Simulation summary

A neutral Si interstitial in SnSi5Ge6 [P2] (24-atom cell) was studied in DFT-LDA (remark: doubtful), where its net spin magnetisation per cell equals 0.000 μB.

Co substituting for Hf in HfO2 [P42/nmc] (6.25% Co) was studied in DFT (PBEsol), where its net spin magnetisation per cell equals 5 μB and its maximum local spin moment equals 2.995 μB.

The (110) surface of TaMo3 [Fm-3m] (6.7 Å film) was studied in HSE06 hybrid DFT, where its work function Φ equals 4.7 eV.

The (11-20) face of Ru2IrCo4 [R3m, No. 160] (thickness t = 6.5 Å) was studied in DFT (PBEsol), where its surface energy per unit area equals 2.9 J/m2.